Simulation summary

compound & symmetry & system & theory & remark & result \\
\hline
tetragonal MgHfZnCd & I4/mmm & - & r²SCAN & - & volume per atom 19.0 Å³ per atom \\
orthorhombic CrPd2Cu & Fmmm & - & r²SCAN & - & total magnetic moment per atom 0.00 μB per atom \\
TiW5 & C2/m & - & LDA & - & computed bandgap energy 0.00 eV \\
tetragonal Fe2CoPd & I4/mmm & - & EAM (force field) & without LO-TO splitting & top zone-centre optical mode 258 cm⁻¹ \\
monoclinic Y4SeS4 & C2/m & - & PET-MAD-S 1.6 (machine-learned potential) & - & incompressibility 58 GPa \\
rhombohedral CoRhBr6 & R-3 & - & r²SCAN & - & computed bandgap energy 0.00 eV \\
rhombohedral Mg2IrZnO6 & R3 & strained +3% in shear between [11-20] and [0001] & r²SCAN & - & D(E) averaged from about 0.2 eV below to about 0.2 eV above E_F 0.714 states/eV per atom; elastic strain energy 1.498 meV per atom; τ_shear 1.532 GPa \\
Rb2Cd2PBi & P4mm & - & PET-MAD-S 1.6 (machine-learned potential) & - & VRH shear modulus G 14.36 GPa; Young's modulus E in the Hill approximation 35.64 GPa; single-crystal elastic constant C11 51.03 GPa; single-crystal elastic constant C12 8.37 GPa; single-crystal elastic constant C13 13.73 GPa; single-crystal elastic constant C33 34.28 GPa \\
orthorhombic PbWO3 & Cmmm & - & optB88-vdW & doubtful: it includes the strain energy of another functional's geometry & heat of formation -1.84 eV per atom \\
delta-GaSe & P63mc & +2.4% shear strain between [11-20] and [0001] & PET-OMAD-S+D3(BJ) (machine-learned potential) & - & elastic strain energy 0.532 meV per atom; τ_shear 0.314 GPa \\
D022 VAl3 & - & - & LDA & - & D(E) averaged from about 0.2 eV below to about 0.2 eV above E_F 0.250 states/eV per atom; mean Fermi velocity ⟨v_F⟩ 2.017 10⁵ m/s \\
trigonal Ba2SrAl2SnS9 & P-3m1 & - & HSE06 & doubtful: it includes the strain energy of another functional's geometry & heat of formation -1.13 eV per atom \\
orthorhombic Hf2SnO & Fdd2 & at a pressure of 6 GPa & MS-PBEl & - & D(E) averaged from about 0.2 eV below to about 0.2 eV above E_F 0.266 states/eV per atom \\
rhombohedral VS2H & R3m & - & r²SCAN & - & computed bandgap energy 1.00 eV \\
orthorhombic LaPdGa2 & Cmcm & - & PBEsol & - & volume per atom 20.7 Å³ per atom \\
tetragonal Sc4Hf2TlIn & P4/mmm & biaxially strained by +1.5% in the (001) plane & HSE06 & - & volume per atom 23.3 Å³ per atom \\